First-principles data

Within optB86b-vdW, Pt2Co4AlGa5 (space group I4/mmm) is found to have a density of states within about 0.4 eV of the Fermi energy of 0.412 states/eV per atom.

Ti6Nb2VZn3 (space group Cmmm) was studied in vdW-DF-cx, where its density of states within about 0.4 eV of the Fermi energy equals 1.272 states/eV per atom.

Within MS0, Ti2Ga3B (space group Imm2) is found to have a density of states within about 0.4 eV of the Fermi energy of 0.303 states/eV per atom.

MgIn3Ga2O8 (space group Imm2) was studied in r2SCAN-L, where its density of states within about 0.4 eV of the Fermi energy equals 0.096 states/eV per atom and its formation energy referenced to the F-43m phases of MgGa5O8 and MgIn5O8 equals 17.63 meV/atom.

MgY2Ni (space group Cmmm) was studied in DFT-r2SCAN, where its density of states within about 0.4 eV of the Fermi energy equals 0.710 states/eV per atom and its highest Γ-point phonon frequency of the simulation cell equals 220.0 cm⁻¹.

Y6Hg2AlIn3 (space group I4mm) was studied in r2SCAN-L, where its density of states within about 0.4 eV of the Fermi energy equals 0.657 states/eV per atom.

WZrC2 (space group P-6) was studied in MS-PBEl, where its density of states within about 0.4 eV of the Fermi energy equals 0.495 states/eV per atom.

Within vdW-DF-cx, AgAuNi10 (space group C2/m) is found to have a density of states within about 0.4 eV of the Fermi energy of 1.545 states/eV per atom, a spin polarization P close to the Fermi level of -57.11 % and a maximum site-projected spin moment of 0.552 μB.

Within HSE06+D3(BJ), TiTaSe (space group P4/nmm) is found to have a density of states within about 0.4 eV of the Fermi energy of 0.394 states/eV per atom.

MoNi2Si3 (space group R3m) was studied in DFT-PBEsol (remark: doubtful: it relaxed to a cell whose proportions differ from the given one's by over 8%), where its density of states within about 0.4 eV of the Fermi energy equals 0.478 states/eV per atom.

Within rVV10, Sn2PbGeSe8 (space group P2/m) (+3% shear strain between [100] and [010]) is found to have a density of states within about 0.4 eV of the Fermi energy of 0.554 states/eV per atom, a strain energy of 1.526 meV/atom and a σ_shear of 0.603 GPa.

Within DFT-r2SCAN, SrMgPtSi2 (space group F222) is found to have a density of states within about 0.4 eV of the Fermi energy of 0.329 states/eV per atom and a highest Γ-point phonon frequency of the simulation cell of 392.1 cm⁻¹.

Within DFT-HSE06, NbW2MoSi8 (space group Cmmm) is found to have a density of states within about 0.4 eV of the Fermi energy of 0.175 states/eV per atom.

TaTiN2 (space group P-62m) was studied in DFT-HSE06, where its density of states within about 0.4 eV of the Fermi energy equals 0.486 states/eV per atom.

Within rev-vdW-DF2+U+SOC, GdIr2Si2 (space group I4/mmm) (+2% biaxial strain in the (001) plane, other dimensions held) is found to have a density of states within about 0.4 eV of the Fermi energy of 0.359 states/eV per atom, a maximum site-projected spin moment of 6.876 μB and a largest magnitude of the atomic orbital moment μ_L of 0.001 μB.

B2 ScZn was studied in HISS, where its density of states within about 0.4 eV of the Fermi energy equals 0.514 states/eV per atom and its highest Γ-point phonon frequency of the simulation cell equals 229.6 cm⁻¹.

Mg3Sr3As4P2 (space group P-62m) was studied in DFT (LDA) (remark: doubtful: the cells may differ in a second way, such as a distortion that only some of them made, so their differences needn't come from the stated change), where its density of states within about 0.4 eV of the Fermi energy equals 0.256 states/eV per atom.

Within DFT-PBEsol, Mg2Zn4SbAs3 (space group Cm) is found to have a density of states within about 0.4 eV of the Fermi energy of 0.116 states/eV per atom and a formation energy referenced to the P-3m1 phases of MgZn2As2 and MgZn2Sb2 of 16.57 meV/atom.

BaSrGeTe5 (space group P1) was studied in DFT-PBEsol, where its density of states within about 0.4 eV of the Fermi energy equals 0.178 states/eV per atom, its highest Γ-point phonon frequency of the simulation cell equals 193.7 cm⁻¹ and its formation energy referenced to the Cm phases of Ba2GeTe5 and Sr2GeTe5 equals 3.847 meV/atom.

Within optB88-vdW, Hf3TaS6Te2 (space group C2/m) is found to have a density of states within about 0.4 eV of the Fermi energy of 0.359 states/eV per atom.

Within TASK, La3Au2Zn (space group P4/mmm) is found to have a density of states within about 0.4 eV of the Fermi energy of 0.656 states/eV per atom.

Mg3CdIn2Bi2 (space group Fmmm) was studied in DFT-HSE06, where its density of states within about 0.4 eV of the Fermi energy equals 0.323 states/eV per atom, its highest Γ-point phonon frequency of the simulation cell equals 184.8 cm⁻¹ and its formation energy referenced to the P4/mmm phases of Mg2InBi and Cd2InBi equals -8.796 meV/atom.

Within DFT-PBEsol, Ti2NbWAl2 (space group I4mm) is found to have a density of states within about 0.4 eV of the Fermi energy of 0.756 states/eV per atom, a highest Γ-point phonon frequency of the simulation cell of 340.6 cm⁻¹ and a formation energy referenced to the P4/mmm phases of Ti3WAl2 and Nb3WAl2 of 0.412 meV/atom.

CoSn2 (cobalt distannide) (space group I4/mcm) was studied in DFT (LDA), where its density of states within about 0.4 eV of the Fermi energy equals 0.533 states/eV per atom.